Computed values

With rVV10, we obtain for CClN (space group I4mm) (at 1.5 GPa) (remark: doubtful: two programs disagree under rVV10) a conduction-band effective mass of 1.14 m0.
With r2SCAN, we obtain for BaIn2O4 (space group P21/m) (-1.6% biaxial strain in the (100) plane) a conduction-band effective mass of 0.34 m0.
Calculations on BaTa2As2O11 (space group R-3m) (+4.5% shear strain between [1-100] and [11-20]) with PBEsol yield a conduction-band effective mass of 0.60 m0.
With r²SCAN+rVV10, we obtain for RbLi2BrCl2 (space group Immm) a conduction-band effective mass of 0.41 m0.
Calculations on C6H9N3S2 (space group P21) (at 0.5 GPa) with r²SCAN+D3(BJ) yield a conduction-band effective mass of 2.30 m0.
With r²SCAN+D3(BJ), we obtain for C22H12S4 (space group P-1) (at 4 GPa) (remark: doubtful: the cell isn't fully relaxed) a conduction-band effective mass of 2.35 m0.
Calculations on HgCd7S6Se2 (space group P3m1) with r²SCAN-L yield a conduction-band effective mass of 0.11 m0.
With r2SCAN, we obtain for Li2AlGaSe2Te2 (space group P1) (remark: doubtful) a conduction-band effective mass of 0.32 m0.
Calculations on Al3ScO6 (space group R-3) with PBEsol yield a conduction-band effective mass of 0.41 m0.
Calculations on In2AlGaSe6 (space group P1) with BEEF-vdW yield a conduction-band effective mass of 0.17 m0.
Calculations on Sr3Ta2O8 (space group R-3m) with PBEsol yield a conduction-band effective mass of 0.42 m0.
With PBEsol, we obtain for MgZnGa2Al2O8 (space group Imm2) (-1.5% biaxial strain in the (001) plane) a conduction-band effective mass of 0.31 m0.
With LDA, we obtain for BiSeI (space group P21/m) (-0.5% biaxial strain in the (100) plane) a conduction-band effective mass of 0.22 m0.
With r²SCAN+D3(BJ), we obtain for CO2-III (+2.4% uniaxial strain along [100]) a conduction-band effective mass of 0.70 m0.
With WC, we obtain for Cs2LiCoI6 (space group P-3m1) (remark: doubtful) a conduction-band effective mass of 0.98 m0.
Calculations on NaAg3TiTe4 (space group P-43m) with r2SCAN yield a conduction-band effective mass of 1.76 m0.
With HSE06, we obtain for Cs2SI2Br4 (space group I4/mmm) a conduction-band effective mass of 0.39 m0.
With HSE06, we obtain for Ag3TlZrS4 (space group P-43m) (-1% biaxial strain in the (001) plane) a conduction-band effective mass of 0.64 m0.
With PBEsol, we obtain for Ba3Y4O9 (space group R3) a conduction-band effective mass of 0.53 m0.
With PBEsol, we obtain for Mg3Cd2ZnTe6 (space group P3m1) a conduction-band effective mass of 0.12 m0.
With HSE06, we obtain for GeSi5 (space group P2/c) (+2% biaxial strain in the (001) plane) a conduction-band effective mass of 0.27 m0.
Calculations on theta-Al2O3 (space group C2/m) (+2.4% uniaxial strain along [100]) with mBJ yield a conduction-band effective mass of 0.43 m0.
With LDA, we obtain for C18H15NO2 (space group P21) a conduction-band effective mass of 2.78 m0.
Calculations on Be2BO3H (space group R-3c) (+3% biaxial strain in the (0001) plane, other dimensions held) with PBEsol yield a conduction-band effective mass of 2.06 m0.